Simulation summary

1. Ca₃PbH₂ in Cmcm: r²SCAN + spin-orbit coupling (remark: The undoped crystal's own electrons and holes change the coefficient by 10 μV/K or more up to 10¹⁸ per cm³ at 300 K, up to 10¹⁹ at 600 K and up to 10²⁰ at 900 K, and the second set's often at heavier doping and lower temperature too. Those values, of which some even have their sign reversed, hang on the gap, and on giving electrons and holes the same relaxation time. r2SCAN usually makes a gap too narrow. HSE06 gives these bands a gap of 0.26 eV) σ/τ at zero doping and T = 300 K 0.074 ×10¹⁸ per Ω m s, σ/τ at zero doping and T = 600 K 0.79 ×10¹⁸ per Ω m s, σ/τ at zero doping and T = 900 K 2.3 ×10¹⁸ per Ω m s